HSE06 gives substitutional C on the S site (C_{S}) in stibnite diantimony trisulfide (Pnma, orthorhombic) (on the 4c site with 3 Sb neighbours at a mean 2.72 Å, with the pure elements as reservoirs) (remark: an unsure finite-size correction; not checked against measurements) a formation energy with Fermi level at valence band top (charge +6) of -0.67 eV. r2SCAN with HSE06 band edges gives substitutional Co on the B site (Co_{B}) in Al7BN8 (Cm, monoclinic) (an ordered alloy, in the growth that favours it most, with chemical potentials relative to the elements of 0 eV for Co and -1.72 eV for B) (remark: the host itself is unstable; the chemical potentials are unsure; an unsure finite-size correction; not checked against measurements) a formation energy with Fermi level at valence band top (charge -4) of 17.56 eV. r2SCAN with HSE06 band edges predicts that substitutional Rh on the Al site (Rh_{Al}) in CuAu-ordered AlGaAs2 (an ordered alloy, in the growth that favours it most, with chemical potentials relative to the elements of -1.3 eV for Rh and -1.03 eV for Al) (remark: not checked against measurements) has a formation energy with Fermi level at valence band top (charge +2) of 1.82 eV, a formation energy with Fermi level at valence band top (charge +1) of 2.07 eV, a formation energy with Fermi level at valence band top (charge 0) of 2.64 eV, a formation energy with Fermi level at valence band top (charge -1) of 3.61 eV, a formation energy with Fermi level at valence band top (charge -2) of 5.40 eV and a formation energy with Fermi level in mid gap of 2.64 eV. r2SCAN with HSE06 band edges predicts that a Ru interstitial defect (Ru_{i}) in MgZn3Se4 (magnesium zinc selenide) (P-43m, cubic) (an ordered alloy, in the growth that favours it most, with chemical potentials relative to the elements of 0 eV for Ru) (remark: a lower state may be missing; an unsure finite-size correction; not checked against measurements) has a formation energy with Fermi level at valence band top (charge +3) of 1.24 eV. r2SCAN with HSE06 band edges predicts that substitutional Nb on the Ga site (Nb_{Ga}) in Ga7AlAs8 (gallium aluminum arsenide) (F-43m, cubic) (an ordered alloy, on the 4a site with 4 As neighbours at a mean 2.46 Å, in the growth that favours it most, with chemical potentials relative to the elements of -1.35 eV for Nb and -0.67 eV for Ga) (remark: the defect may not keep this charge in a larger cell; not checked against measurements) has a formation energy with Fermi level at valence band top (charge -1) of 4.22 eV. r2SCAN with HSE06 band edges gives substitutional P on the Sn site (P_{Sn}) in ordered inverse spinel dizinc stannate (P4_122, tetragonal) (in the growth that favours it most, with chemical potentials relative to the elements of -1.92 eV for P and 0 eV for Sn) (remark: not checked against measurements) a formation energy with Fermi level at valence band top (charge +1) of -0.56 eV and a formation energy with Fermi level in mid gap of 1.07 eV. r2SCAN with HSE06 band edges predicts that substitutional Si on the Se site (Si_{Se}) in MgZn7Se8 (magnesium zinc selenide) (F-43m, cubic) (an ordered alloy, on the 16e site with 4 Zn neighbours at a mean 2.47 Å, in the growth that favours it most, with chemical potentials relative to the elements of 0 eV for Si and -1.7 eV for Se) (remark: not checked against measurements) has a formation energy with Fermi level at valence band top (charge +3) of 1.23 eV, a formation energy with Fermi level at valence band top (charge +2) of 1.46 eV, a formation energy with Fermi level at valence band top (charge +1) of 2.13 eV, a formation energy with Fermi level at valence band top (charge 0) of 2.69 eV and a formation energy with Fermi level at valence band top (charge -2) of 5.88 eV. r2SCAN with HSE06 band edges + a hydrogenic model with r2SCAN's band mass gives substitutional Be on the In site (Be_{In}) in InAlP2 (indium aluminum phosphide) (P-4m2, tetragonal) (in the growth that favours it most, with chemical potentials relative to the elements of -0.23 eV for Be and -0.27 eV for In) (remark: not checked against measurements) a formation energy with Fermi level at valence band top (charge 0) of 1.32 eV.